Calculations on Zn2SnSiO6 (space group R3, rhombohedral) (+2.4% biaxial strain in (0001), no Poisson relaxation) with PBEsol yield an E_strained − E_unstrained of 15.88 meV per atom and a mean biaxial stress (tension positive) of 10.22 GPa.